ordered Mn3In0.5Ga0.5C (Fm-3m, no. 225), +2% uniaxial deformation along [001] by HISS -> volume 15.2 Å³/atom